Calculated properties

Compound	Symmetry	Case	Method	Seebeck coefficient at 900 K (doping 1e+18 per cm³) [μV/K]	Seebeck coefficient at 900 K (doping 1e+19 per cm³) [μV/K]	Seebeck coefficient at 900 K (doping 1e+20 per cm³) [μV/K]	Seebeck coefficient at 900 K (doping 1e+21 per cm³) [μV/K]
monoclinic Li₂NiO₃	C2/m	p-type carriers	r²SCAN+U with spin–orbit coupling	843	653	455	262